compound	case	theory	remark	energy from the valence band maximum to the vacuum level (average of both surfaces) [eV]	electron affinity referenced to the mean vacuum level of the two surfaces [eV]	calculated bandgap energy (counting any surface states) [eV]
a free-standing (211) film of 5 cation layers cut from antipolar orthorhombic (Pbca) HfO2	indexed on a 10.0 × 5.2 × 5.0 Å cell, with 3 HF taken up on each face per 89 Å² cell	r2SCAN+rVV10	not checked against measurements; sensitive to the arrangement of H; the k-mesh can miss a band edge	7.92	3.14	4.8